DFT results

Formula  Case  Method  Remark  Ferroelectric switching barrier [meV per formula unit]  ΔE between final and initial polarization states, E_final − E_initial, with dopants kept on their original sites [meV per formula unit]  Ps along c (ΔP/2) [μC/cm²]
polar orthorhombic Hf0.75Zr0.25O2 (space group 29) with cation-site Sc at 12.5% and compensating O vacancies on 3.12% of the O sublattice  all stresses relaxed to zero, one SQS model Hf21Zr7Sc4O62, homogeneous (not domain-wall) switching with polar and spacer layers swapped  GGA-PBEsol  not checked against measurements  39.4  28.3  41.5